First-principles data

Task: estimate the PW91 result for the (100) surface of AgCuAu$_2$Sn$_2$ in Immm (6.1 Å film) (remark: doubtful: it includes the strain energy of another functional's geometry).
Answer: surface energy 0.8 J/m²

Q: What does rev-vdW-DF2 give for an atomically thin sheet of GeSb$_2$SeTe$_3$ in R3m (1 layer)?
A: The mean distance to the nearest neighbour is 2.925 Å, the height between the outermost atoms is 10.87 Å and the lattice constant a is 4.183 Å.

Task: estimate the GGA-PBE result for the (010) surface of CoFe in P21/m (4.0 Å film).
Answer: work function 4.8 eV

Q: What does MACE-MPA-0 (machine-learned potential) give for the neutral Ga$_{i}$ defect in Ga$_3$PAs$_2$ in P3m1 (24-atom cell, from the pure elements)?
A: The formation energy is 2.3 eV.

Q: What does LDA give for the (001) surface of FeB-type HfSi in Pnma (12.9 Å film)?
A: The surface energy is 2.7 J/m².

Q: What does LDA give for Co$_3$Al$_8$ in C2/m?
A: The shortest distance between two atoms is 2.475 Å.

Task: estimate the GGA-PBE result for the (010) surface of SrPb in Cmcm (18.6 Å film).
Answer: calculated band gap 0.0 eV

Task: estimate the r²SCAN+D3(BJ) result for Hf$_2$ZrS$_4$TeSe in Cm.
Answer: volume 25 Å³ per atom

Task: estimate the GGA-PBE result for the neutral C$_{Si}$ defect in Si$_4$Ge$_3$C in P$\bar{4}$3m (32-atom cell).
Answer: largest shift of a host atom 0.361 Å

Q: What does PET-OMAD-S+D3(BJ) (machine-learned potential) give for the (100) surface of PdP2 in C2/c (11.8 Å film)?
A: The surface energy is 1.4 J/m².

Task: estimate the r²SCAN0 result for Al substituting for Si in SnGe3Si2N8 in Imm2 (1 in 4).
Answer: calculated gap between filled and empty levels 0.000 eV

Q: What does GGA-PBEsol give for the (010) surface of ordered In$_{0.75}$Ga$_{0.25}$P in Cm (10.2 Å film)?
A: The electron affinity is 4.2 eV.